AlCu in P-1, no. 2 (-1% uniaxial deformation along [001]) was studied in r²SCAN+D4, where its D(E) averaged from about 0.2 eV below to about 0.2 eV above E_F equals 0.199 states/eV per atom. Ni in Fm-3m, no. 225 was studied in PBE+SOC, where its net magnetization equals 0.59 μ_B/atom. As measured, it has a saturation moment per atom of 0.6 μB (fcc). ErCoAuB2 in I-4m2, no. 119 was studied in DFT (PBEsol), where its calculated density equals 12.14 g/cc, its ⟨d_NN⟩ equals 2.179 Å, its a-axis length equals 3.658 Å, its lattice parameter c equals 9.094 Å and its mean distance d_avg of the 4 nearest atoms from the Au site equals 2.291 Å. Within DFT (PBE), TaTiO4 in P21/c is found to have a mean distance d_avg of the 6 nearest atoms from the Ti site of 2.083 Å. Within vdW-DF, HfTe2 in P-3m1, no. 164 is found to have a lowest optical-branch frequency at the BZ center (negative for an imaginary mode) of 77.84 cm⁻¹. AgCuBr2 in P-4m2, no. 115 (keeping the AgCuCl2 lattice) was studied in HSE06 hybrid DFT, where its calculated E_gap equals 2.19 eV. Sr2RuSnO6 in I4/m, no. 87 (+1.6% uniaxial deformation along [001]) was studied in DFT (PBE), where its D(E) averaged from about 0.2 eV below to about 0.2 eV above E_F equals 0.517 states/eV per atom, its spin polarisation of the electronic states near the Fermi level equals -99.89 % and its largest local spin magnetic moment μ_spin equals 1.071 μB. Within PBE+D3(BJ), AlB5N6 in P-6m2 (at 0.5 GPa) is found to have a calculated E_gap of 3.32 eV. Within SCAN, A7 Sb (-1% (0001) biaxial strain) (remark: doubtful) is found to have a D(E) averaged from about 0.2 eV below to about 0.2 eV above E_F of 0.117 states/eV per atom. Within HSE06@PBE, zinc-blende GaP in F-43m, no. 216 is found to have a calculated E_gap of 2.30 eV. As measured, GaP (F-43m) has a band gap of 2.26 eV (approximate). Within PET-OMAD-S (machine-learned potential), GaAlNP in R3m, no. 160 is found to have a formation enthalpy of -0.53 eV/atom. TiSiC2 in P63mc, no. 186 was studied in DFT (PBE), where its direction-averaged hole mass m_h (harmonic mean) equals 0.689 mₑ, its shear modulus (VRH average) equals 77.83 GPa, its E_Hill equals 203.8 GPa, its single-crystal elastic constant C11 equals 332.4 GPa and its single-crystal elastic constant C12 equals 112.3 GPa.